DFT results

Formula  System  Functional  Remark  Result
GeCl4 adsorbed on α-cristobalite SiO2(101) with 2.4 –OSi(CH3)3 and 2.4 –OH per nm²  coverage 0.61 per nm², intact  r2SCAN+rVV10  distant slab atoms move, so it may depend on the cell's size; one of several forms of this termination  nearest nonbonded approach of adsorbate Cl to surface H 2.90 Å; largest change in Ge–Cl bond distance upon adsorption 0.008 Å
atomic Cl adsorbed on Si(111), with one CH3 on each top Si atom  coverage 0.87 per nm²  r2SCAN+rVV10  the gap nearly closes, so it's sensitive to the cell and method  nearest nonbonded approach of adsorbate Cl to surface H 2.46 Å
Si(nPr)Cl3 adsorbed on β-Si3N4(0001) with 6.0 NH2 and 6.0 NH per nm²  coverage 0.67 per nm², intact  r2SCAN+rVV10  -  nearest nonbonded approach of adsorbate Cl to surface H 2.66 Å; largest change in Si–Cl bond distance upon adsorption 0.015 Å